{"formula": "Ti6AlSb", "sg": "Amm2", "xc": "r2SCAN", "mean Bader atomic volume of titanium [Å³]": 14.5, "mean Bader atomic volume of aluminum [Å³]": 22.4, "mean Bader atomic volume of antimony [Å³]": 28.6}
{"formula": "Co4CuGa11", "sg": "P2/m", "xc": "r2SCAN", "mean Bader atomic volume of cobalt [Å³]": 13.1, "mean Bader atomic volume of copper [Å³]": 14.1, "mean Bader atomic volume of gallium [Å³]": 16.0}
{"formula": "Sc6InAs2Se3", "sg": "C2/m", "xc": "r2SCAN", "mean Bader atomic volume of scandium [Å³]": 11.6, "mean Bader atomic volume of indium [Å³]": 33.9, "mean Bader atomic volume of arsenic [Å³]": 30.5, "mean Bader atomic volume of selenium [Å³]": 30.2}
{"formula": "Sr2AgAu4Sb3", "sg": "P-4m2", "xc": "r2SCAN+rVV10", "mean Bader atomic volume of strontium [Å³]": 20.0, "mean Bader atomic volume of silver [Å³]": 21.1, "mean Bader atomic volume of gold [Å³]": 26.0, "mean Bader atomic volume of antimony [Å³]": 26.2}
{"formula": "AgAu5Al4", "sg": "Immm", "xc": "r2SCAN", "mean Bader atomic volume of silver [Å³]": 16.3, "mean Bader atomic volume of gold [Å³]": 25.0, "mean Bader atomic volume of aluminum [Å³]": 8.6}
{"formula": "NiIn10S10", "sg": "Pbam", "xc": "r2SCAN", "mean Bader atomic volume of nickel [Å³]": 16.8, "mean Bader atomic volume of indium [Å³]": 20.6, "mean Bader atomic volume of sulfur [Å³]": 27.6}
{"formula": "Ta5Ga2Ge", "sg": "I4/mcm", "xc": "r2SCAN", "mean Bader atomic volume of tantalum [Å³]": 16.4, "mean Bader atomic volume of gallium [Å³]": 15.8, "mean Bader atomic volume of germanium [Å³]": 18.8}
{"formula": "TlCrO4Br", "sg": "C2/m", "xc": "r2SCAN", "mean Bader atomic volume of thallium [Å³]": 17.0, "mean Bader atomic volume of chromium [Å³]": 7.4, "mean Bader atomic volume of bromine [Å³]": 34.2, "mean Bader atomic volume of oxygen [Å³]": 17.5}
{"formula": "SrFe4Ge6", "sg": "I-42m", "xc": "r2SCAN", "mean Bader atomic volume of strontium [Å³]": 16.6, "mean Bader atomic volume of iron [Å³]": 12.3, "mean Bader atomic volume of germanium [Å³]": 19.0}
{"formula": "BaLaAgO3", "sg": "P21/m", "xc": "r2SCAN", "mean Bader atomic volume of silver [Å³]": 28.6, "mean Bader atomic volume of barium [Å³]": 26.2, "mean Bader atomic volume of lanthanum [Å³]": 19.4, "mean Bader atomic volume of oxygen [Å³]": 16.1}
{"formula": "K3Mn2I8", "sg": "R-3m", "xc": "r2SCAN+U+rVV10", "mean Bader atomic volume of potassium [Å³]": 25.3, "mean Bader atomic volume of manganese [Å³]": 15.4, "mean Bader atomic volume of iodine [Å³]": 55.4}
{"formula": "wurtzite lithium bromide", "xc": "r2SCAN", "mean Bader atomic volume of lithium [Å³]": 3.9, "mean Bader atomic volume of bromine [Å³]": 45.8}
{"formula": "Rh2WGa", "sg": "P4/mmm", "xc": "r2SCAN", "mean Bader atomic volume of rhodium [Å³]": 15.7, "mean Bader atomic volume of tungsten [Å³]": 14.0, "mean Bader atomic volume of gallium [Å³]": 10.8}
{"formula": "ordered Ba0.2Sr0.8S", "sg": "Immm", "xc": "r2SCAN+rVV10", "mean Bader atomic volume of barium [Å³]": 26.1, "mean Bader atomic volume of strontium [Å³]": 19.2, "mean Bader atomic volume of sulfur [Å³]": 36.1}
{"formula": "Tl3Np2PuSe6", "sg": "C2/m", "xc": "r2SCAN+rVV10", "mean Bader atomic volume of thallium [Å³]": 31.3, "mean Bader atomic volume of neptunium [Å³]": 22.2, "mean Bader atomic volume of plutonium [Å³]": 21.8, "mean Bader atomic volume of selenium [Å³]": 33.3}
{"formula": "K3NaTl2I6", "sg": "C2/m", "xc": "r2SCAN+rVV10", "mean Bader atomic volume of potassium [Å³]": 22.8, "mean Bader atomic volume of sodium [Å³]": 11.0, "mean Bader atomic volume of thallium [Å³]": 33.6, "mean Bader atomic volume of iodine [Å³]": 57.8}